Computed values

Nb3TaC3 [Cmcm] by r2SCAN → formation energy per atom -0.7 eV per atom
Sc5CuS8 [F-43m], neutral S vacancy (next to 4 Sc), 28-atom cell by HSE06 → calculated largest eigenvalue gap in the neighborhood of the Fermi level 1.259 eV, calculated highest occupied to lowest unoccupied eigenvalue gap 0.793 eV, total magnetic moment per cell 0.000 μ_B, largest local spin magnetic moment μ$_{spin}$ 0.000 μ_B
IrRh$_2$In$_4$ [No. 166] by PBEsol → formation energy per atom -0.3 eV per atom
Ba3HfTi2O9 [P-3m1], Ga substituting for Ti, 1 in 6 by SCAN+rVV10 → largest local spin magnetic moment μ$_{spin}$ 0.051 μ_B
Cr$_6$GaAs [No. 200], mercury incorporated on the gallium sublattice (HgGa), on 1 of 4 sublattice sites by r2SCAN → a-axis length 4.567 Å, ⟨d⟩ from the doped site to its 12 NNs 2.636 Å, volume change per atom 1.884 %
(100) CaRh$_2$GeP surface [No. 107], 8.0 Å thick film by PBEsol → γ$_{surf}$ 1.5 J m-2
HfZr$_3$VN$_5$ [No. 107] by r2SCAN (remark: not the ground state) → a-axis length 3.204 Å, unit-cell parameter c 22.56 Å, crystallographic density D$_x$ 8.219 g cm⁻³, mean nearest-neighbor separation 2.202 Å, minimum distance between any two atoms 2.116 Å
HfTaAl4 [F-43m], neutral Hf vacancy, 48-atom cell by LDA → DOS near E$_F$ (about ±0.4 eV) 0.411 states/eV per atom
(110) Co$_4$Pt$_5$Ni surface [No. 123], 5.7 Å thick film by HSE06 → calculated bandgap 0.0 eV
Pd$_2$MgAl [No. 123] by r2SCAN (remark: doubtful: the cell and its end members may not have kept one structure) → alloy formation enthalpy from the Pm$\bar{3}$m parent compounds PdAl and PdMg -24.89 meV per atom
ordered Ga$_{0.75}$Al$_{0.25}$P [No. 2], neutral native phosphorus interstitial (P$_{i}$), 32-atom host supercell by PBEsol (remark: doubtful) → total magnetic moment per cell 0.310 μ_B, largest local spin magnetic moment μ$_{spin}$ 0.068 μ_B
Fe7Ir [I4/mmm] by r2SCAN → DOS near E$_F$ (about ±0.2 eV) 0.582 states/eV per atom, DOS spin polarization near E$_F$ -58.82 %, largest local spin magnetic moment μ$_{spin}$ 2.941 μ_B